Simulation summary

Calculations on an O-on-C substitution in 4H-CSi (at the k site of the C sublattice, magnetization 1 μB (charge state +1) and 0 μB (charge state 0), metastable geometry in charge state +1) with HSE (remark: such values missed their lab check) yield an emission linewidth at 0 K for hole capture by the 0 charge state of 0.52 eV.

With r²SCAN, we obtain for a Cr interstitial defect in Si (spin magnetic moments of 5 and 4 μB in charge states +1 and 0, respectively) (remark: such values missed their lab check) an emission linewidth at 0 K for hole capture by the 0 charge state of 0.08 eV.

With HISS, we obtain for a pair made of a N vacancy and a Li-on-Ga substitution in GaN (spin magnetic moments of 0 and 1 μB in charge states +1 and 0, respectively) (remark: one charge is never the lowest (negative U); such values missed their lab check) an emission FWHM at 0 K for electron capture in charge state +1 of 0.43 eV and an emission linewidth at 0 K for hole capture by the 0 charge state of 0.42 eV.

With r²SCAN, we obtain for F on C's site in C (Fd-3m) (net spin 0 μB at charge +1 and 1 μB at charge 0) (remark: such values missed their lab check) an emission FWHM at 0 K for electron capture in charge state +1 of 0.24 eV and an emission linewidth at 0 K for hole capture by the 0 charge state of 0.20 eV.

With DD-r2SCAN, we obtain for a C interstitial defect in beta-Ga2O3 (total magnetic moment 0 μB for q = 0 and 1 μB for q = -1, metastable configuration at q = 0) (remark: a lower electronic state was found; one vibration describes it poorly; the host also self-traps holes; such values missed their lab check) an emission linewidth at 0 K for hole capture by the -1 charge state of 0.53 eV.

With r²SCAN, we obtain for a Rh-on-Zr substitution in monoclinic O2Zr (spin magnetic moments of 1 and 0 μB in charge states 0 and -1, respectively) (remark: such values missed their lab check) an emission FWHM at 0 K for electron capture in charge state 0 of 0.52 eV.

Calculations on a Cu interstitial defect in monoclinic HfO2 (spin magnetic moments of 0 and 1 μB in charge states +1 and 0, respectively) with r²SCAN (remark: one charge is never the lowest (negative U); the host also self-traps holes; such values missed their lab check) yield an emission linewidth at 0 K for hole capture by the 0 charge state of 0.54 eV.

Calculations on a Cu interstitial defect in alpha-quartz O2Si (#154) (total magnetic moment 1 μB for q = 0 and 0 μB for q = -1, metastable configuration at q = 0) with HISS (remark: one charge is never the lowest (negative U); such values missed their lab check) yield an emission FWHM at 0 K for electron capture in charge state 0 of 0.59 eV and an emission linewidth at 0 K for hole capture by the -1 charge state of 0.56 eV.

With HISS, we obtain for a Sn-on-Zn substitution in zinc-blende SZn (spin magnetic moments of 0 and 1 μB in charge states +2 and +1, respectively) (remark: such values missed their lab check) an emission FWHM at 0 K for electron capture in charge state +2 of 0.40 eV and an emission linewidth at 0 K for hole capture by the +1 charge state of 0.37 eV.

Calculations on a Cu-on-Hf substitution in HfO4Zr (#7) (spin magnetic moments of 1 and 0 μB in charge states -2 and -3, respectively) with DD-r2SCAN (remark: such values missed their lab check) yield an emission FWHM at 0 K for electron capture in charge state -2 of 0.45 eV.

With DD-r2SCAN, we obtain for a C interstitial defect in β-N4Si3 (spin magnetic moments of 0 and 1 μB in charge states +4 and +3, respectively) (remark: an unsure charge correction; such values missed their lab check) an emission FWHM at 0 K for electron capture in charge state +4 of 0.65 eV.

Calculations on a Se-on-O substitution in α-Al2O3 (#167) (spin magnetic moments of 0 and 1 μB in charge states +4 and +3, respectively) with DD-r2SCAN (remark: it has rearranged away from the named sites; one charge is never the lowest (negative U); an unsure charge correction; such values missed their lab check) yield an emission FWHM at 0 K for electron capture in charge state +4 of 0.70 eV and an emission linewidth at 0 K for hole capture by the +3 charge state of 0.78 eV.

Calculations on a Hg-on-Si substitution in zinc-blende GeSi (alloy with ordered site occupancy, spin-only moment 2 μ_B at charge state 0, 1 μ_B at charge state -1) with HISS (remark: the spin is unsure; such values missed their lab check) yield an emission linewidth at 0 K for hole capture by the -1 charge state of 0.09 eV.

Calculations on a C interstitial defect in AlN (total magnetic moment 1 μB for q = -1 and 0 μB for q = -2, metastable configuration at q = -1) with HISS (remark: such values missed their lab check) yield an emission linewidth at 0 K for hole capture by the -2 charge state of 0.64 eV.

Calculations on O on Ge's site in diamond-cubic Ge (Fd-3m) (net spin 0 μB at charge 0 and 1 μB at charge -1) with DD-r2SCAN (remark: it has rearranged away from the named sites; such values missed their lab check) yield an emission FWHM at 0 K for electron capture in charge state 0 of 0.08 eV and an emission linewidth at 0 K for hole capture by the -1 charge state of 0.07 eV.

Calculations on N on O's site in wurtzite ZnO (P63mc) (net spin 1 μB at charge 0 and 0 μB at charge -1) with HISS (remark: this level is far from its measurements; such values missed their lab check) yield an emission linewidth at 0 K for hole capture by the -1 charge state of 0.42 eV.